Hf-site Mn in hafnium orthosilicate (I41/amd) (charge +1, spin 2, about Cs symmetry, nucleus: O with 1 Si at 1.64 Å, 1 Mn at 1.89 Å and 1 Hf at 2.19 Å, 1.89 Å from the atom with the most spin, mean of 2 alike) was studied in PBEsol on HSE06 geometries (remark: the ground state is unsure; the sign means little, as η is near 1), where its ¹⁷O C_Q equals 4.93 MHz.

Ga on Hf's site next to a vacancy of O in HfZrO4 (Pc) (polar orthorhombic phase, Hf and Zr in alternate (001) planes, charge -2, spin 1/2, on the O site with 2 Hf and 1 Zr at a mean 2.11 Å, about C1 symmetry, nucleus: O with 2 Hf at 2.11 to 2.25 Å and 2 Zr at 2.16 to 2.20 Å, 2.2 Å from the atom with the most spin) was studied in r2SCAN on HSE06 geometries, where its ¹⁷O C_Q equals 1.10 MHz and its site spin magnetisation (Voronoi-cell integration) equals 0.062 electrons.

A Mg–vacancy defect pair (Mg_{Al}–V_{Al}) in θ-aluminium oxide (C2/m) (charge -1, spin 3/2, on the Al site with 4 O at a mean 1.77 Å and the Al site with 6 O at a mean 1.93 Å, about Cs symmetry, nucleus: O with 2 Al at 1.90 Å, with the most spin) was studied in r2SCAN on HSE06 geometries (remark: the ground state is unsure), where its ¹⁷O C_Q equals -14.9 MHz and its site spin magnetisation (Voronoi-cell integration) equals 0.868 electrons.

Within r2SCAN on HSE06 geometries, a Zr–Cu defect pair (Zr_{Hf}–Cu_{i}) in monoclinic hafnium dioxide (P21/c) (charge +2, spin 1/2, about C1 symmetry, nucleus: O with 1 Cu at 1.91 Å, 2 Hf at 2.15 to 2.18 Å and 1 Zr at 2.23 Å, 1.91 Å from the atom with the most spin) (remark: the sign means little, as η is near 1) is found to have a ¹⁷O C_Q of -3.49 MHz.

A Ge–O defect pair (Ge_{Y}–O_{i}) in cubic yttrium(III) oxide (Ia-3) (charge 0, spin 1/2, on the Y site with 6 O at a mean 2.28 Å, about C1 symmetry, nucleus: O with 4 Y at 2.23 to 2.42 Å and 1 O at 2.53 Å, 2.53 Å from the atom with the most spin) was studied in r2SCAN on HSE06 geometries (remark: this charge is never the stable one), where its ¹⁷O C_Q equals -1.05 MHz and its site spin magnetisation (Voronoi-cell integration) equals 0.065 electrons.

Within r2SCAN on HSE06 geometries, an Al–Hf defect pair (Al_{Zr}–Hf_{Zr}) in monoclinic zirconium oxide (charge 0, spin 1/2, about C1 symmetry, nucleus: O with 3 Zr at 2.05 to 2.20 Å, 2.76 Å from the atom with the most spin) (remark: a lower, rearranged state exists; the sign means little, as η is near 1) is found to have a ¹⁷O C_Q of 1.00 MHz.

An Al–N defect pair (Al_{Ge}–N_{O}) in rutile germanium oxide (P42/mnm) (charge +1, spin 1/2, about C1 symmetry, nucleus: O with 3 Ge at 1.85 to 1.92 Å, 2.5 Å from the atom with the most spin) was studied in r2SCAN on HSE06 geometries (remark: this charge is never the stable one), where its ¹⁷O C_Q equals 7.58 MHz and its site spin magnetisation (Voronoi-cell integration) equals 0.018 electrons.

Within r2SCAN on HSE06 geometries, Ti-site Rh in rutile titania (charge +1, spin 1, about Cs symmetry, nucleus: O with 3 Ti at 1.93 to 1.98 Å, 3.53 Å from the atom with the most spin, mean of 2 alike) is found to have a ¹⁷O C_Q of 1.54 MHz and a site spin magnetisation (Voronoi-cell integration) of 0.014 electrons.

A Hf–O defect pair (Hf_{La}–O_{i}) in hexagonal lanthanum(III) oxide (P-3m1) (charge 0, spin 1/2, about Cs symmetry, nucleus: O with 1 O at 2.13 Å and 5 La at 2.42 to 2.97 Å, with the most spin) was studied in r2SCAN on HSE06 geometries (remark: this charge is never the stable one), where its ¹⁷O C_Q equals -7.29 MHz and its site spin magnetisation (Voronoi-cell integration) equals 0.473 electrons.